Simulation summary

r²SCAN predicts that Hf8C3N2 in C2/m has a ΔE$_{f}$ of -1.15 eV/atom.
r²SCAN gives tetragonal Ca2Rh5ZnB2 in P4/mbm a ΔE$_{f}$ of -0.60 eV/atom.
r2SCAN+rVV10 predicts that Zn$_{2}$PuBr$_{8}$ in C2/m, no. 12 has a ΔE$_{f}$ of -1.19 eV/atom.
r²SCAN gives Hf5Co2Pt in I4/mcm a ΔE$_{f}$ of -0.43 eV/atom.
r²SCAN predicts that Zr$_{3}$Cu$_{4}$Ga$_{2}$ in C2/m, no. 12 has a ΔE$_{f}$ of -0.36 eV/atom.
r²SCAN predicts that CsTaWO$_{6}$ in Imma, no. 74 has a ΔE$_{f}$ of -2.73 eV/atom.
r2SCAN+rVV10 gives C$_{16}$H$_{38}$Br$_{2}$N$_{2}$O$_{2}$ in P$\bar{1}$, no. 2 a ΔE$_{f}$ of -0.28 eV/atom.
r²SCAN predicts that Ba$_{3}$OsN$_{3}$ in P6$_{3}$/m, no. 176 has a ΔE$_{f}$ of -0.70 eV/atom.
r2SCAN+rVV10 gives BSeF in R3m, no. 160 a ΔE$_{f}$ of -1.42 eV/atom.
r²SCAN predicts that Zr$_{5}$SnP$_{2}$ in I4/mcm, no. 140 has a ΔE$_{f}$ of -1.10 eV/atom.
r²SCAN gives AgAu$_{7}$In$_{2}$Sb$_{2}$ in C2/m, no. 12 a ΔE$_{f}$ of -0.05 eV/atom.
r2SCAN+U predicts that Cs$_{2}$PuBr$_{2}$Cl$_{4}$ in I4/mmm, no. 139 has a ΔE$_{f}$ of -2.13 eV/atom.